DFT results

Fr2MnCl4 (space group I4/mmm)
functional: r2SCAN+U+rVV10
electron effective mass m*: 0.39 mₑ